Simulation summary

monoclinic gallium oxide, Li_{Ga}, energetically preferred configuration in each charge state by HSE06 (remark: its two charges lie on unlike sites or axes; not checked against measurements) => (-/2-) double acceptor level above the valence band 1.61 eV, d(E_T − E_V)/dp, -1/-2 level 12 meV/GPa, rate of change with pressure of E_C − E_T for the (-1/-2) level 34 meV/GPa
GaN (wurtzite), Lu content 33.3% of cation sites, cell and ions relaxed to zero stress, single Ga32Lu16N48 SQS cell by r2SCAN (remark: not checked against measurements) => ε_⊥(0) relative to c at fixed strain 10.51, c-axis static dielectric constant, strain-clamped 12.98
clean Si(001)-(2×1) surface, band of the wag of BH2 bonded to Si (one mode per cell) at the reacting site after the step BH3(g) → BH2* + H* (at the two atoms of one dimer (bare Si and bare Si)), in-plane cell area of 2.4 nm² by rev-vdW-DF2 (remark: the product may have lower forms) => harmonic frequency 822 cm⁻¹
OH-terminated amorphous SiO2 (4.1 OH nm⁻²), reaction O-H* + HfCl4 → O-HfCl3* + HCl at a full inhibitor layer of trimethoxy(phenyl)silane (bound by SiPh(OMe)3 + H* → SiC8H11O2* + CH4O; 2.1 per nm²), less one molecule per cell,, A = 1.45 nm² per cell by ωB97M-V//r2SCAN+rVV10 (remark: not checked against measurements; one patch of a glass that a learned potential made; the reference layer relaxed to a lower form; the slab has a lower form) => saddle-point energy relative to the isolated reactants -0.85 eV, E_a from the adsorbed state 0.60 eV, ΔE_TS = E_TS(with inhibitor) − E_TS(without inhibitor), best site on each surface -0.13 eV, E(adsorbed products) − E(separated reactants) -1.19 eV, reaction energy between isolated reactants and isolated products -0.77 eV
CCCHCHCCO* dissociation into CCHCHCC* and CO* on Mo(111) by harmonic transition-state theory on RPBE//rev-vdW-DF2 (remark: the saddle has no imaginary mode on a rigid slab; a lower minimum than the products' lies just after the saddle) => common logarithm of the rate constant of the back reaction in s⁻¹ per site, at 300 °C and unit coverages 10.7
gas-phase DEA reaction PHBr2 + e⁻ → PHBr⁻ + Br by ωB97M-V//ωB97X-D3(BJ) (remark: not checked against measurements) => thermochemical onset at 0 K 1.06 eV
the gas-phase reaction HfCl3(OSiH3) → HfCl2(OSiH3) + Cl by CCSD(T)//PBE0-D3(BJ) (remark: not checked against measurements) => bond-breaking enthalpy at 298 K 507.4 kJ mol⁻¹
reaction Ni(EtCp)* → Ni* + (EtCp)* on Ni-terminated δ-Ni2Si(100) (axes b < a < c) by rev-vdW-DF2 (remark: this method puts whole depositions too far uphill) => reaction energy relative to isolated adsorbed species, without coadsorbate interactions 0.35 eV
ZrAl [Cmcm] by PBEsol (remark: not checked against measurements) => energy of formation of a Schottky defect per formula unit in the dilute limit 5.15 eV, energy to form two complementary antisites, unbound and far apart 2.31 eV, Zr Frenkel defect formation energy per pair, non-interacting limit 6.40 eV, Al Frenkel defect formation energy per pair, non-interacting limit 4.69 eV
borophosphosilicate glass with three B and two P to 14 Si (modelled as Si28B6P4O75), reaction P-O + H2 → P-H + H-O of one molecule with one P-O bond, at one 1.56 Å bond picked as typical, with the attacked P bonded to 4 O, and the leaving O to 1 P and 1 Si at an angle of 143° to the bond by r2SCAN+rVV10 (remark: this method missed its lab check on reaction energies; the glass is a bond-switching model) => energy change on reaction, starting from the free gas and the gas-free glass (negative when favoured) 0.50 eV
an isolated pair of neutral K and Sc atoms, lowest electronic state found, relative to the separate atoms by scalar-relativistic ωB97M-V (remark: not checked against measurements) => pair interaction energy at an interatomic distance of 1.8 Å 5.671 eV, pair interaction energy at an interatomic distance of 2 Å 2.977 eV, pair interaction energy at an interatomic distance of 2.2 Å 1.664 eV, pair interaction energy at an interatomic distance of 2.4 Å 0.976 eV, pair interaction energy at an interatomic distance of 2.6 Å 0.577 eV, pair interaction energy at an interatomic distance of 2.8 Å 0.342 eV
clean GaN(11-20), reaction Al (adatom) + Ga (top layer) → Al (top layer) + Ga (adatom) (an adatom's exchange into the top layer), 1.14 nm² cell by r2SCAN+rVV10 (remark: its electronic state is in doubt) => E_ZPE(TS) − E_ZPE(initial state) -0.02 eV
C-type Dy$_{2}$O$_{3}$, C substituting for Dy, Wyckoff position 24d, coordinated by 6 O at an average distance of 2.28 Å by r2SCAN => non-4f unpaired-electron count for net charge +1 0.0, non-4f unpaired-electron count for net charge -1 0.0, non-4f unpaired-electron count for net charge -2 1, non-4f unpaired-electron count for net charge -3 0.0
diamond-cubic germanium, F_{i}–V_{Ge} pair, N↑ − N↓ equivalent to 0 μB at q = +1 and 1 μB at q = 0 by DD-r2SCAN => (+/0) donor level above the valence band 0.00 eV, (+/0) donor level below the conduction band 0.70 eV
hydroxyl-terminated bixbyite In2O3(111) with 3.4 bridging OH groups per square nanometer, C atom (in C6H6N; bonded to N and 2 C) of the adsorbed product of the step OH* + aniline → NHPh* + H2O, adsorbate coverage of 0.56 per nm² by PBEsol ΔSCF on r2SCAN+rVV10 geometries (remark: not checked against measurements; the product may have lower forms) => C 1s core-electron binding energy shift (ΔCEBE) relative to C bonded to N and 2 C in an isolated aniline molecule -1.42 eV
polar o-phase (Pca21) ZrO2 (001) film with 2 layers of metal ions and vacuum on both sides, 1 extra F⁻ on the positive face and 1 F in place of O on the negative per 27 Å² cell, polar c-axis, faces named by the as-cut polarization direction by r2SCAN+rVV10 (remark: not checked against measurements; the film left that phase as it relaxed, and what it became depends on the search) => mean d(M–O_4c) at the P⁻ surface 2.23 Å, ⟨q_Bader⟩ of O bound to 4 cations at the P− face -1.36 e